[r2SCAN+rVV10 with HSE06 band edges] NaBr(110) [Fm3̄m] on a Cu₂SiS₃(010) [Cc] substrate: valence offset (film less substrate) = -1.92 eV, conduction offset (film less substrate) = 0.911 eV
[r2SCAN+rVV10 with HSE06 band edges] TbN(100) [Fm3̄m] on a MnF₂(100) [P4₂/mnm] substrate (remark: 4f levels left out): valence offset (film less substrate) = 2.92 eV, conduction offset (film less substrate) = -1.17 eV
[r2SCAN+rVV10 with HSE06 band edges] InGaP₂(001) [P4̄m2] [zincblende (100)] on a BiOI(001) [P4/nmm] substrate: valence offset (film less substrate) = 1.96 eV, conduction offset (film less substrate) = 1.73 eV
[r2SCAN+rVV10 with HSE06 band edges] Bi₂Te₂S(0001) [R3̄m] on an InP(111)A [F4̄3m] substrate, coincidence cell 2: valence offset (film less substrate) = -0.821 eV, conduction offset (film less substrate) = -1.97 eV
[r2SCAN+rVV10 with HSE06 band edges] BP(110) [F4̄3m] on an As₂Te₃(201) [C2/m] substrate: valence offset (film less substrate) = -0.570 eV, conduction offset (film less substrate) = 0.715 eV
[r2SCAN+rVV10 with HSE06 band edges] Fm-3m LiCl(100) on Pnma SrZrO3(101): valence offset (film less substrate) = -0.472 eV, conduction offset (film less substrate) = 2.12 eV
[r2SCAN+rVV10 with HSE06 band edges] ZrO₂(111) [P2₁/c] on a PrOI(001) [P4/nmm] substrate (remark: 4f levels left out): valence offset (film less substrate) = -0.739 eV, conduction offset (film less substrate) = 0.142 eV
[r2SCAN+rVV10 with HSE06 band edges] CdSe(101̄0) [P6₃mc] on a V₂O₅(001) [P2₁/m] substrate: valence offset (film less substrate) = 2.22 eV, conduction offset (film less substrate) = 0.844 eV
[r2SCAN+rVV10 with HSE06 band edges] Sr₃Ti₂O₇(001) [I4/mmm] on a SrTiO₃(100) [Pm3̄m] substrate, coincidence cell 2: valence offset (film less substrate) = -0.137 eV, conduction offset (film less substrate) = -0.0199 eV
[r2SCAN+rVV10 with HSE06 band edges] P4/nmm Bi2OS2(001) on Fm-3m CaS(100): valence offset (film less substrate) = 0.540 eV, conduction offset (film less substrate) = -1.92 eV
[r2SCAN+rVV10 with HSE06 band edges] Ge₂ON₂(100) [Cmc2₁] on a RbHoO₂(0001) [R3̄m] substrate (remark: 4f levels left out): valence offset (film less substrate) = -1.68 eV, conduction offset (film less substrate) = -2.29 eV
[r2SCAN+rVV10 with HSE06 band edges] R-3m MgB9N(10-11) on I-42d SiO2(110): valence offset (film less substrate) = 3.82 eV, conduction offset (film less substrate) = -1.66 eV
[r2SCAN+rVV10 with HSE06 band edges] TiO₂(101) [P4₂/mnm] on a Te₂O₅(001) [P2₁] substrate: valence offset (film less substrate) = 0.301 eV, conduction offset (film less substrate) = 0.341 eV
[r2SCAN+rVV10 with HSE06 band edges] Sr₃P₂O₈(0001) [R3̄m] on a Mg₂Si(111) [Fm3̄m] substrate: valence offset (film less substrate) = -3.97 eV, conduction offset (film less substrate) = 3.03 eV
[r2SCAN+rVV10 with HSE06 band edges] HfS₂(0001) [P3̄m1] on a ZrO₂(111) [Fm3̄m] substrate, coincidence cell 2: valence offset (film less substrate) = 1.11 eV, conduction offset (film less substrate) = -2.04 eV
[r2SCAN+rVV10 with HSE06 band edges] CsF(100) [Fm3̄m] on a CaAgAs(101̄0) [P6̄2m] substrate: valence offset (film less substrate) = -5.65 eV